Calculated properties

Calculations on a single interstitial Ag atom in a-AlN (charge -1, mean over cells' lowest sites) with r2SCAN (remark: a learned potential made the glass) yield a q_Bader(Ag) of -0.85 e and a total spin moment of the cell of 0.0 Bohr magnetons.

Calculations on In(CH3)3 + HN(CH3)2 → In(N(CH3)2)(CH3)2 + CH4 (protonolysis, gas phase) with ωB97X-D3(BJ) yield an entropy of activation at 298 K with respect to the free reactants (singlet channel, 1 bar standard state) of -179.9 J/(mol K) and a zero-point energy of the singlet transition state relative to the separated reactants of -8.1 kJ mol⁻¹.

With rev-vdW-DF2, we obtain for an ordered monolayer of the thiol C10H5F17S (R-SH → RS* + ½ H2, R = 1H,1H,2H,2H-perfluorodecyl) on clean Ta-terminated θ-TaN(0001) (2.69 molecules per nm², 1 per cell) (remark: this kind of calculation missed its lab check; such tilts were far too large) a tail tilt angle θ from the surface normal of 50 degrees.

Calculations on a surface Ru atom (bonded to 9 Ru, and to F of the adsorbate; 1.2 Å below the adsorbate-free surface's top heavy atom) beside intact adsorbed CH3F on Ru(0001)-(2×2) with 0.25 ML of O in hcp sites (coverage 0.99 per nm²) with r2SCAN ΔSCF on r2SCAN+rVV10 geometries (remark: its lab check passed, but had no case like this) yield a Ru 3d5/2 binding energy (referenced to the Fermi level, calibrated to one measured line) of 279.61 eV, a binding energy offset of the ruthenium 3d5/2 photoemission peak from the substrate's own peak of -0.38 eV, an initial-state component of the Ru 3d5/2 binding energy shift with respect to the substrate line of -0.32 eV and a core-hole screening contribution to the Ru 3d5/2 BE shift relative to the substrate signal of -0.06 eV.

With binary-encounter-Bethe (BEB) theory on G0W0 levels//ωB97X-D3(BJ), we obtain for gaseous IrCl4 (name: iridium tetrachloride) (remark: not checked against measurements) an electron collisional ionisation rate coefficient in a Maxwellian plasma with kT_e = 2 eV of 3.7e-16 m³/s, an electron collisional ionisation rate coefficient in a Maxwellian plasma with kT_e = 3 eV of 3.6e-15 m³/s, an electron collisional ionisation rate coefficient in a Maxwellian plasma with kT_e = 5 eV of 2.6e-14 m³/s and an electron collisional ionisation rate coefficient in a Maxwellian plasma with kT_e = 10 eV of 1.4e-13 m³/s.

With r2SCAN+rVV10, we obtain for the reaction Hf-O + H2 → Hf-H + H-O of one molecule with one Hf-O bond in La2Hf2O7 (amorphous) (at one 1.98 Å bond picked for a low transition state, with the attacked Hf bonded to 6 O, and the leaving O to 1 Hf and 2 La at angles of 106° and 128° to the bond, in the product) (remark: a learned potential made the glass; other bonds change too; the attacked bond doesn't fully break) a Hf–O distance for the scissile bond (attacked to departing atom) of 2.23 angstrom, a separation between the Hf under attack and the incoming molecule's attacking H of 2.02 angstrom, an internuclear distance r between the attacking and transferred H atoms of the molecule of 1.94 angstrom and a leaving O–transferred H separation of 0.97 angstrom.

With harmonic transition-state theory on RPBE//rev-vdW-DF2, we obtain for the reaction Rh(C2H4)2(acac)* → Rh(C2H4)2* + acac* on Rh(111) precovered with 5.7 NH per nm² (1.57 nm² cell, acac: acetylacetonate) (remark: the barrier may be far too high, as the path may not begin at the reactant's lowest pose; any barrier to entering the layer is left out; may be too fast, as any rise to the separated fragments isn't counted) a log10(reaction probability per collision from the gas) at 300 °C, site blocking by the layer ignored of -33.6.

With r2SCAN with a full core hole, we obtain for an O atom (neighbours Zn at 1.91 Å (which has 3 O), Ga at 1.93 Å (4 O), Zn at 2.12 Å (4 O), In at 2.26 Å (5 O); 2.48 Å from the defect) at an O vacancy (charge +2; the missing O was bonded to 2 In and 1 Zn; nearest metals In at 2.2 Å, In at 2.4 Å, Zn at 2.6 Å, Zn at 3.7 Å and Zn at 3.7 Å) in InGaZnO4 in a low-density amorphous state at 5.53 g/cm³ (1 eV broadening, energy scale calibrated to ZnO's measured peak) (remark: not checked against measurements; a learned potential made the glass) an O K-edge XAS peak cross-section (1st of 2 peaks) of 1.38 Mb and an oxygen K-edge photoabsorption cross section at peak 2 of 2 of 0.74 Mb.

With r2SCAN on r2SCAN+rVV10 geometries, we obtain for an O atom (in C12H10Co2O6; bonded to C, and to Zr of the surface) of reacted dicobalt hexacarbonyl tert-butylacetylene (rearranged) on ZrO2(-111) (monoclinic, hydroxylated, bridging OH at 4.5 nm⁻²) (coverage 0.75 per nm²) (remark: other products may be lower) a net Bader charge of the oxygen atom in the ground state of -1.22 e, an atoms-in-molecules (AIM) charge on O with the core vacancy present and its charge counted of -0.76 e and a Bader electron gain ΔN of the adsorbate in response to core ionization (overestimates the transferred charge) of 0.17.

Calculations on the band of the antisymmetric C-H stretch of CH3 bonded to Si (6 modes per cell) at the reacting site before the step O-SiMe3* + MoO2Cl2 → O-MoO2Cl* + SiMe3Cl (earlier: SiMe3(NMe2) binds at O-H and loses NMe2 as HNMe2) on Q³ α-cristobalite SiO2(101) surface (4.9 SiOH nm⁻²) (1.6 nm² cell) with PBEsol yield an average bond length for the stretching mode of 1.104 angstrom.

Calculations on thermal ALD, film: NiAl, starting surface: NiAl(110), mixed Al/Ni termination, pulse sequence: Ni(CO)4, AlH(CH3)2 (doses: 10 Pa for 2 s then 100 Pa for 10 s, with 5 s purges) with a mean-field microkinetic model on rev-vdW-DF2 (worse than guessing on published processes) (remark: this model missed its lab check; growth from the precursor alone may be false; the model has no sink for the precursor's carbon, so any that stays limits growth; saturation is unsure, as dense layers rebuild the surface; unlimited, CVD-like growth from an endless supply of gas, off the film's composition, with solid C favoured) yield a net Ni GPC at 100 °C of 15 atoms/nm², a net Ni GPC at 200 °C of 63 atoms/nm², a net Al GPC at 300 °C of 19 atoms/nm² and a net Ni GPC at 300 °C of 21000 atoms/nm².

Calculations on substitutional platinum on the magnesium site in MgO [Fm-3m, #225] (net spin 2 μB at charge 0 and 1 μB at charge -1) with HISS (remark: from an extrapolated curve; such barriers missed their lab check, and real ones can be far lower) yield a classical barrier for electron capture at charge state 0 (configuration-coordinate diagram) of 0.08 eV.